Simulation summary

Formula  Space group  System  measured  Method  Remark  Result
orthorhombic Ge1 O8 Pb2 Si1  Cmm2, #35  -  -  PBEsol  -  lowest zone-center optical phonon frequency (negative if imaginary) 73.45 cm-1
osbornite (TiN)  -  -1.5% (110) biaxial strain  -  PBE  -  lowest zone-center optical phonon frequency (negative if imaginary) 513.0 cm-1
tetragonal Lu1 O4 Ta1  P4̄m2, #115  -  -  rSCAN  doubtful  average electron effective mass 0.73 mₑ
CdIn2Se4  I-42m  -2.4% biaxial strain in the (001) plane  unstrained CdIn2Se4 (phase not stated): band gap 1.55 eV (298 K)  HSE06@PBE  -  computed energy band gap 1.49 eV
tetragonal O6 Sn1 Sr1 Ti2  P4/mmm, #123  -  -  PBE  -  C33 300.8 GPa; C44 95.19 GPa; VRH Poisson's ratio 0.266; longitudinal wave velocity of the polycrystalline aggregate 7.481 km/s; transverse acoustic velocity vT in polycrystalline form 4.226 km/s; elastic Debye temperature θD 606.5 K
monoclinic Al1 O3 Sc1  Cm, #8  -2.4% uniaxial strain parallel to [100]  -  PBEsol  doubtful  average electron effective mass 1.64 mₑ
CuO  P42/mmc  -1.5% biaxial strain in the (001) plane  -  PET-OMAD-S (machine-learned potential)  -  ΔE vs. the undeformed cell 2.488 meV/atom; average in-plane stress (tensile positive) -2.519 GPa
rhombohedral Al2 As1 Sb1  R3m, #160  -  -  r2SCAN  -  C33 131.1 GPa; C44 32.89 GPa; VRH Poisson's ratio 0.255; Vickers hardness (empirical model) 5.648 GPa; longitudinal wave velocity of the polycrystalline aggregate 5.340 km/s; transverse acoustic velocity vT in polycrystalline form 3.064 km/s